DFT results

With v2-sregTM, we obtain for B20 manganese monosilicide [No. 198] (under an applied pressure of 5 GPa) a DOS within ~0.2 eV of EF of 0.462 states/eV per atom, a degree of spin polarisation around EF of -74.13 % and a maximum local spin moment of 1.054 μB. In experiments on MnSi (B20, P213) at ambient pressure, the ordered moment is 0.4 μB (for Mn, approximate, low-temperature helical phase).